Calculated properties

ordered Sc₀.₅In₀.₅N (P3m1), (112̄0) slab, 5.3 Å film by N12 => electron affinity χ 3.27 eV
ScCoCuIn (F4̄3m) by r2SCAN (remark: doubtful) => maximum spin magnetic moment on a single atom 1.629 Bohr magnetons
WC-type TaN by r2SCAN+SOC => DOS near EF (about ±0.4 eV) 0.030 states/eV per atom
YScPt (P31m), Zr substituting for Y, 1 in 9 by PBEsol => DOS near EF (about ±0.4 eV) 0.961 states/eV per atom
MgLa₂Zn₃In₄ (C222), Cd_In (site 2 of 3), 1 in 12 by LDA (remark: doubtful: it includes the strain energy of another functional's geometry) => substitution energy E_sub 0.20 eV
Ti₄SiC₂S (P6̄m2), neutral Vac_S, 32-atom cell by LDA => DOS near EF (about ±0.4 eV) 0.438 states/eV per atom
Rb3AuSn4 (Pmmn), (001) surface, 13.1 Å film by r2SCAN (remark: doubtful: the gap is so narrow that the bands may be crossed or inverted) => calculated smallest direct gap 0.419 eV
HgZn₄SeTe₄ (R3m) by r2SCAN => volume per atom 28.7 Å³/atom
IrPd₇ (Fm3̄m), Co_Ir, 1 in 4 by MS1 (remark: doubtful: it includes the strain energy of another functional's geometry) => substitution energy E_sub -0.57 eV
KNaZnO₂ (C2/c), (001) slab, 4.4 Å film by r2SCAN+rVV10 => ionization potential 3.83 eV
ScInO (R-3m), (11-20) surface, 10.3 Å film by r2SCAN => DOS near EF (about ±0.2 eV) 0.300 states/eV per atom
KLi₂Sb, (010) slab, about 14 Å thick (on the ordered crystal's own axes) by HISS+SOC => ionization potential 3.35 eV